Simulation summary

h-boron nitride, B-site Nb | HSE06 (remark: less sure for a partly filled d or f shell; the host's gap may be too narrow) | charge-state transition level (2+/+) referenced to the VBM 1.42 eV | charge-state transition level (2+/+) under the CBM 4.09 eV | charge-state transition level (+/0) referenced to the VBM 2.80 eV | charge-state transition level (+/0) under the CBM 2.72 eV | charge-state transition level (0/−) referenced to the VBM 4.47 eV | charge-state transition level (0/−) under the CBM 1.05 eV
tetragonal zinc orthostannate [#91], Zn-site Al, Wyckoff 4a site, 6-fold coordinated by O, mean neighbour distance 2.13 Å | r²SCAN with HSE06 band edges + a hydrogenic model with r²SCAN's band mass (remark: the host's gap may be too narrow; this method missed its lab check) | charge-state transition level (+/0) referenced to the VBM 3.24 eV | charge-state transition level (+/0) under the CBM 0.03 eV
β-silicon nitride, N-site Ge, at the N site with 3 Si neighbors (average distance 1.73 Å), spin moment 1 μB in the +2 charge state and 0 μB in the +1 charge state | HSE06 (remark: one charge is never the lowest (negative U)) | charge-state transition level (2+/+) referenced to the VBM 0.28 eV | charge-state transition level (2+/+) under the CBM 5.49 eV
2H-MoSe2 [P63/mmc], Sb on Se's site | HSE06 (remark: may be too deep; not checked against measurements) | charge-state transition level (0/−) referenced to the VBM 0.15 eV | charge-state transition level (0/−) under the CBM 1.26 eV